DFT results

When AlB2-type scandium diboride [P6/mmm, No. 191] is calculated with hybrid DFT (HSE06), the calculated band gap is 0.00 eV. When ScB2 (P6/mmm) is measured, the band gap is 0 eV (a metal, no gap).

When HgInSe [P-6m2] is calculated with DFT (r2SCAN), the E_form is -0.36 eV/atom.

We ran DFT-PBEsol on PS2ScSe2 [C2, No. 5] and found that its calculated band gap is 0.84 eV.

When Al4CoIrTi4 [P-1, No. 2] is calculated with DFT (r2SCAN), the N(E) within ~0.4 eV of EF is 0.637 states/eV per atom, the spin polarization P close to the Fermi level is 2.63 % and the largest on-site spin moment is 1.474 Bohr magnetons.

When AlCoTi [I4mm, No. 107] is calculated with DFT-PBEsol, the lowest ω_opt(Γ) (< 0 if imaginary) is 192.7 1/cm, the basal-plane ρe-ph at room temperature is 43.77 μΩ cm, the phonon resistivity ρph parallel to c at room temperature is 31.83 μΩ cm, the λe-ph is 0.469 and the electronic MFP λe (T = 300 K) is 3.824 nm.

When CdMgTe5Zn3 [R3m, No. 160] is calculated with DFT (r2SCAN), the lowest ω_opt(Γ) (< 0 if imaginary) is 23.94 1/cm, the mean phonon thermal conductivity κph at a temperature of 300 K is 5.791 W/(m·K), the κph(300 K) perpendicular to the c axis is 6.773 W/(m·K) and the isotropic average of the lattice thermal conductivity tensor at room temperature in the absence of isotopic disorder is 5.964 W/(m·K).

When Nb2WMo4 [R3m] is calculated with DFT-PBEsol, the N(E) within ~0.2 eV of EF is 0.474 states/eV per atom, the arithmetic mean of the Voigt and Reuss shear moduli is 113.9 GPa, the Young's modulus (Voigt–Reuss–Hill average) is 298.0 GPa, the single-crystal elastic constant C11 is 402.9 GPa, the single-crystal elastic constant C12 is 176.6 GPa and the single-crystal elastic constant C13 is 197.8 GPa.

We ran hybrid DFT (HSE06) on Cd3SeTe3Zn [R3m, No. 160] (-0.75% biaxial strain parallel to (10-10)) and found that its atomic volume is 31.8 Å3/atom.

When LuBiO4 [P2/c] is calculated with DFT-PBEsol, the atomic volume is 12.5 Å3/atom.

When Ge2NbSi4Ti2 [C222, No. 21] is calculated with HSEsol, the calculated band gap is 0.00 eV.

When LiZrPtGa [F-43m] (+4.5% biaxial strain in the (001) plane) is calculated with DFT-PBEsol, the atomic volume is 16.1 Å3/atom.

We ran DFT-PBEsol on Cu3Al5 [Pmm2] and found that its ρ(300 K) is 6.3 μΩ cm.

When S3Sc5Se3Y [Cm, No. 8] is calculated with DFT (r2SCAN), the atomic volume is 19.7 Å3/atom.

We ran HSEsol on Te2Ti3 [I4/mmm, No. 139] and found that its calculated band gap is 0.00 eV.

We ran DFT (LDA) on MnO3Sr2 [Immm, No. 71] (in the Sr2CuO3 lattice) and found that its magnetic moment per atom is 0.55 μB/atom.

We ran r2SCAN+SOC on Be2HgSe4Zn [Cm, No. 8] (remark: doubtful: it includes the strain energy of another functional's geometry) and found that its E_form is -0.66 eV/atom.

When BaCdLa2O5 [Immm, No. 71] is calculated with DFT-PBEsol, the lowest ω_opt(Γ) (< 0 if imaginary) is -165.9 1/cm, the average high-frequency dielectric constant is 4.842 and the mean long-wavelength refractive index is 2.200.

We ran PBEsol+D3(BJ) on MgCd3SeTe3 [P3m1] and found that its incompressibility is 47 GPa.

We ran DFT-PBEsol on CaInAlCl4F2 [C2] and found that its electron band mass is 0.66 m₀.

We ran MACE-MPA-0 (machine-learned potential) on GaHfTa [Ima2, No. 46] and found that its atomic volume is 18.1 Å3/atom.

When Al2Pt2Rh [P-3m1, No. 164] is calculated with hybrid DFT (HSE06) (remark: without LO-TO splitting), the highest optical phonon frequency at Γ is 347 1/cm.

We ran DFT-PBEsol on Rb4I3BrF4 [Amm2] (+1% uniaxial strain along [001]) and found that its lowest ω_opt(Γ) (< 0 if imaginary) is 31.27 1/cm, its average high-frequency dielectric constant is 3.041 and its mean long-wavelength refractive index is 1.744.

When Al3As4B2Sb [R3m, No. 160] is calculated with MACE-MPA-0 (machine-learned potential) (remark: without LO-TO splitting), the highest optical phonon frequency at Γ is 479 1/cm.

We ran BEEF-vdW on In2Al4N5P [P3m1] (on the lattice of Ga2Al4N5P) and found that its N(E) within ~0.4 eV of EF is 0.052 states/eV per atom.